At the DD-PBE0 on HSE06 geometries level, the Ga_Zr-C_O complex in monoclinic ZrO2 (charge +2, spin 1/2, on the O site with 3 Zr at a mean 2.09 Å, about C1 symmetry, nucleus: O with 1 C at 1.34 Å and 2 Zr at 2.10 to 2.40 Å, 1.34 Å from the atom with the most spin) shows an isotropic ¹⁷O hyperfine coupling a of -10.2 MHz, an axial ¹⁷O hyperfine coupling b (A∥ = a + 2b) of -19.1 MHz, a quadrupole coupling eQVzz/h of ¹⁷O of -7.33 MHz and a net spin on the atom (in its Voronoi cell) of 0.108 electrons.
At the DD-PBE0 on HSE06 geometries level, the Sn_Hf-Sn_Hf complex in monoclinic HfO2 (P2_1/c) (charge +1, spin 1/2, about C1 symmetry, nucleus: O with 3 Hf at 2.03 to 2.16 Å, 2.83 Å from the atom with the most spin) shows an isotropic ¹⁷O hyperfine coupling a of -6.11 MHz, an axial ¹⁷O hyperfine coupling b (A∥ = a + 2b) of -8.14 MHz, a quadrupole coupling eQVzz/h of ¹⁷O of -1.18 MHz and a net spin on the atom (in its Voronoi cell) of 0.046 electrons.